- PtPd₂ [#63]: r²SCAN+SOC calculated band gap 0.00 eV
- SrMnO₃ [#194], antiferromagnetic order between adjacent (0001) planes: r²SCAN largest spin moment on one atom 2.700 μB; vs experiment: SrMnO3 (cubic perovskite, Pm-3m): ordered moment 2.6 μB (for Mn)